DFT results

We ran r²SCAN+rVV10 on bis(tert-butylimido)bis(dimethylamido)molybdenum adsorbed on bare C54-TiSi2(001) (1.57 nm² cell) (remark: includes a rearrangement of the surface; the adsorbed molecule has a nearly broken bond; the slab has a lower form) and found that its nearest-neighbor distance from the molecule's Mo to surface Si is 2.40 angstrom, its nearest-neighbor distance from the molecule's N to surface Ti is 1.96 angstrom, its nearest-neighbor distance from the molecule's N to surface Si is 1.93 angstrom, its maximum Mo-N bond elongation upon adsorption is 25 % and its net Bader charge of the adsorbed molecule is -2.15 e.